At the HSE06-D3(BJ)//r²SCAN+rVV10 level, the reaction Hf(dmae)* + F* + Hdmae(g) → Hf(dmae)2* + HF(g) (dmae = 2-dimethylaminoethoxide) at a top Hf atom (originally bonded to 6 F; already out on the surface, 6.3 Å from its lattice site) on fluorinated (-111) facet of m-HfO2 carrying 18.3 F per square nanometre (reconstructed surface, 1.31 nm² cell) (remark: not checked against measurements; includes a rearrangement of the surface; the last uptake includes an O atom's return to its site; the surface has many rebuilt forms, and lower ones may exist; the surface is metastable, as it has a lower form) shows an energy change on ligand uptake of -0.95 eV.